First-principles data

We ran B3LYP-D4/C-PCM on the first transition state in the aqueous cleavage of the Si-N bond of SiH2(NH2)-NHSiH3 (a cluster model of hydrogen-rich nitride or polysilazane) by OH⁻ (3 further explicit waters, etchant at 1 mol/L, associative path; at this point: Si-O forms and H transfer) and found that its silicon–nitrogen separation along the bond to the leaving group is 1.734 Å, its imaginary frequency magnitude is 207 cm-1, its length of the forming Si–O bond is 2.307 Å and its angle between the forming bond and the leaving-group bond is 79 deg. We ran RPBE on cobalt at the coincidence-site-lattice interface between ruthenium (0001) and titanium (0001) (one solute atom per 1.01 nm², matched at 16:13 surface cells, rotated by 13.9°, Ti strained by 2.2% and 2.2%) (remark: not checked against measurements; an idealized interface, with no sites tried inside the Ti) and found that its segregation energy at the most stable site, relative to a substitutional site in bulk Ru (negative = favorable segregation) is -0.50 eV. We ran PBEsol ΔSCF on r2SCAN+rVV10 geometries on a surface O atom (bonded to 3 Al; accepting an H bond from O; 2.9 Å below the adsorbate-free surface's top heavy atom) beside reacted CF3COOH (split into C2F3O2 (on Al) and H (on O)) on amorphous Al2O3 with 7.2 OH per nm² (coverage 0.90 per nm²) (remark: its lab check passed, but had no case like this; one small patch, and a learned potential made the glass; the surface is metastable, as it has a lower form; other products may be lower) and found that its O 1s XPS binding energy referred to the vacuum level of the surface before adsorption and calibrated to a single measured peak is 536.33 eV and its O 1s relative binding energy (substrate line set to zero) is 0.29 eV. When the reaction [C4H9S]* + Ru(tmm)(CO)3 → [C4H9S]Ru(tmm)(CO)2* + CO (Ru(tmm)(CO)3 = tricarbonyl(trimethylenemethane)ruthenium) at a full inhibitor layer of butanethiol (bound by BuSH → C4H9S* + H*; 5.1 per nm²), less one molecule per cell, on bare C54-TiSi2(001) (1.57 nm² cell, gas at 10 Pa) is calculated with transition-state theory on optB88-vdW//r2SCAN+rVV10 (remark: not checked against measurements; a higher saddle may lie on the way; an unconfirmed saddle; other bonds change too; the slab has a lower form; with estimated vibrations), the log10 of the net rate per site in s⁻¹ at 150 °C, ignoring competing reactions is -15.3, the log10 of the net rate per site in s⁻¹ at 250 °C, ignoring competing reactions is -12.8 and the log10 of the net rate per site in s⁻¹ at 350 °C, ignoring competing reactions is -11.1. When the reaction O-H* + Ru(EtCp)2 → O-Ru(EtCp)* + EtCpH (Ru(EtCp)2 = bis(ethylcyclopentadienyl)ruthenium) at a full inhibitor layer of butanethiol (bound by BuSH + OH* → C4H9S* + H2O; 3.3 per nm²), less one molecule per cell, on a-HfO2 (6.7 OH/nm²) (1.19 nm² cell, gas at 10 Pa) is calculated with transition-state theory on HSE06-D3(BJ)//r2SCAN+rVV10 (remark: not checked against measurements; a lower path may exist; one patch of a glass that a learned potential made; with estimated vibrations), the Arrhenius Ea of the reaction from the adsorbed state at 250 °C is 2.41 eV, the common logarithm of the forward reaction rate coefficient (per second, from the adsorbed state) at 250 °C is -10.7, the log10(k_rev/s⁻¹) at 250 °C is 5.4 and the log10(forward TOF / s⁻¹) at 250 °C, without the back reaction is -14.9. We ran HSE06 (partly with r2SCAN force constants) + T-matrix and Boltzmann transport on Ge on Mg's site in MgO (space group Fm-3m) (charge +2, no free-carrier scattering, 1e20 defects/cm³) (remark: the same calculation in r2SCAN missed its lab check on dopants that give free carriers) and found that its average phonon-defect relaxation rate 1/τ at 2 THz, mass mismatch only is 0.46 ns⁻¹, its average phonon-defect relaxation rate 1/τ at 3 THz, mass mismatch only is 3.6 ns⁻¹, its average phonon-defect relaxation rate 1/τ at 4 THz, mass mismatch only is 24 ns⁻¹, its average phonon-defect relaxation rate 1/τ at 6 THz, mass mismatch only is 160 ns⁻¹, its average phonon-defect relaxation rate 1/τ at 8 THz, mass mismatch only is 34 ns⁻¹ and its average phonon-defect relaxation rate 1/τ at 12 THz, mass mismatch only is 19 ns⁻¹. We ran r2SCAN meta-GGA on an In atom (bonded to 6 O; 3.65 Å from the defect) at an O vacancy (charge +2; the missing O was bonded to 2 In and 2 Zn; nearest metals Zn at 1.6 Å, Zn at 1.9 Å, In at 2.5 Å, In at 2.6 Å and Ga at 3.0 Å) in a-InGaZnO4 (cooling rate 270 K/ps) (remark: such values missed their lab check, which had only other elements; a learned potential made the glass; includes a lasting rearrangement of the glass) and found that its quadrupole coupling constant C_Q of ¹¹⁵In is 172 MHz and its quadrupole asymmetry parameter η is 0.82. When a free-standing (110) film of 7 cation layers cut from monoclinic (P21/c) ZrO2 (bare) is calculated with r2SCAN+rVV10 (remark: not checked against measurements), the E_surf (mean of both faces) is 1.88 J m-2, the energy measured from that of the bulk P21/c monoclinic structure is 647.3 meV per cation and the absolute electrostatic potential energy difference between the vacuum regions on either side of the slab is 0.07 eV.